First-principles data

CaTeO3 (P21) by Boltzmann equation in r²SCAN -> off-diagonal share of the lattice thermal conductivity at 300 K from r2SCAN Boltzmann transport 39.10 %, max/min LTC anisotropy at 300 K (DFT-r2SCAN + BTE) 1.96, worst-direction phonon thermal conductivity kph at 300 K (Boltzmann transport, r2SCAN) 0.65 W/m-K, mean ratio of phonon line width to phonon frequency at 300 K (DFT-BTE, r2SCAN) 6.29 %, r²SCAN-calculated mean κph at 300 K 1.03 W/m-K
Bi2TeS2 (R3m) by Boltzmann equation in r²SCAN+rVV10 -> off-diagonal share of the lattice thermal conductivity at 300 K from r2SCAN Boltzmann transport 10.13 %, max/min LTC anisotropy at 300 K (DFT-r2SCAN + BTE) 2.56, worst-direction phonon thermal conductivity kph at 300 K (Boltzmann transport, r2SCAN) 0.83 W/m-K, mean ratio of phonon line width to phonon frequency at 300 K (DFT-BTE, r2SCAN) 4.61 %, BTE-calculated mean phonon thermal conductivity κph at 300 K using the r²SCAN functional 1.69 W/m-K
Sc4SeS5 (C2/m) by Boltzmann equation in r²SCAN -> off-diagonal share of the lattice thermal conductivity at 300 K from r2SCAN Boltzmann transport 4.00 %, max/min LTC anisotropy at 300 K (DFT-r2SCAN + BTE) 3.07, worst-direction phonon thermal conductivity kph at 300 K (Boltzmann transport, r2SCAN) 2.70 W/m-K, mean ratio of phonon line width to phonon frequency at 300 K (DFT-BTE, r2SCAN) 1.40 %, r²SCAN-calculated mean κph at 300 K 5.23 W/m-K
SrTi2O5 (C2) by Boltzmann equation in r²SCAN -> off-diagonal share of the lattice thermal conductivity at 300 K from r2SCAN Boltzmann transport 45.99 %, max/min LTC anisotropy at 300 K (DFT-r2SCAN + BTE) 1.71, worst-direction phonon thermal conductivity kph at 300 K (Boltzmann transport, r2SCAN) 1.49 W/m-K, mean ratio of phonon line width to phonon frequency at 300 K (DFT-BTE, r2SCAN) 5.53 %, r²SCAN-calculated mean κph at 300 K 1.93 W/m-K